First-principles data

Formula & Space group & System & Functional & Remark & Result \\
\hline
the gas-phase dissociation Mo(CO)5(PF3)⁺ → Mo(CO)4(PF3)⁺ + CO & - & - & ωB97M-V//ωB97X-D3(BJ) & not checked against measurements; far from the other functionals & dissociation energy at 0 K 1.51 eV \\
the reaction SiO* → O* + Si* on Si-terminated MnP-type RhSi(011) (axes b < a < c) & - & - & optB88-vdW//rev-vdW-DF2 & the same calculation in rev-vdW-DF2 missed its lab check & activation barrier from the adsorbed reactant 1.28 eV; energy of the transition state relative to the gas-phase reactant -1.65 eV \\
α-quartz SiO₂ & - & point defect Nb_{Si}, charge -1, spin 1, about C2 symmetry, nucleus: O with 1 Si at 1.58 Å and 1 Nb at 1.97 Å, 1.97 Å from the atom with the most spin, mean of 2 alike & r2SCAN on HSE06 geometries & - & quadrupole coupling eQVzz/h of ¹⁷O -2.48 MHz; net spin on the atom (in its Voronoi cell) 0.083 electrons \\
β-Si₃N₄ & #176 & point defect Cᵢ, spin magnetic moments of 0 and 1 μB in charge states +2 and +1, respectively & r2SCAN + one-dimensional multiphonon theory with HSE06 coupling & such values missed their lab check badly, and real capture can be far faster & direct multiphonon capture cross-section at 300 K (hole capture at charge +1) 8.4e-22 cm² \\
gaseous HfCl3(OAc) & - & name: (acetato)trichlorohafnium & ωB97M-V without VV10//ωB97X-D3(BJ) & not checked against measurements & mean static electronic polarizability 16.1 Å³ \\
gas-phase reaction Ga(dmap) → Ga + dmap & - & dmap: 1-dimethylamino-2-propoxo & PBE0-D3(BJ) & - & Ga-O distance to the leaving ligand in the reactant 1.857 Å; Ga-N distance to the leaving ligand in the reactant 2.415 Å; total Wiberg-Mayer bond order to the leaving ligand 1.14; Bader charge on the leaving ligand in the reactant -0.65 e; electronic dissociation energy to unrelaxed fragments 453 kJ/mol \\
initially bare wurtzite-structure ZnO(101̄0) in which each of 0.7 O per nm² has been replaced by 2 F & - & reaction O(surface) + 2 HF(g) → 2 F(surface) + H2O(g), 1.34 nm^2 surface supercell & RPBE//r2SCAN+rVV10 & not checked against measurements & mean reaction energy (from zero up to this coverage) -1.36 eV \\
Gd-substituted m-phase Hf₀.₅Zr₀.₅O₂ (P21/c) with a Gd cation fraction of 6.25% and a compensating O-vacancy fraction of 1.56% & - & film constrained in plane to the (001) net of the polar phase, biaxially strained by +2%, own lowest-energy orientation, alloy modeled by one Hf₁₅Zr₁₅Gd₂O₆₃ SQS & r2SCAN+rVV10 & not checked against measurements & shortest edge of the pseudocubic cell 5.159 Å; middle edge of the pseudocubic cell 5.168 Å; longest edge of the pseudocubic cell 5.374 Å \\